First-principles data

r2SCAN+rVV10 gives a slab of Pca2_1 Hf0.5Zr0.5O2(111) in contact on both sides with the (111) surface of short-circuited iridium electrodes (4 cation planes thick, ordered alloy, fcc Ir strained to fit the film, abrupt single-domain model, polarization counted from cubic fluorite, at the interface that the polarization points away from) (remark: not checked against measurements) an area-normalised count of contacts from film oxygen to electrode iridium of 8.8 per nm², a shortest distance from a film oxygen atom to an electrode iridium atom of 1.98 Å, a mean interfacial bond length between film O and electrode Ir of 2.14 Å, an area-normalised count of contacts from film hafnium to electrode iridium of 15.5 per nm², a shortest distance from a film hafnium atom to an electrode iridium atom of 2.98 Å and a mean interfacial bond length between film Hf and electrode Ir of 3.45 Å.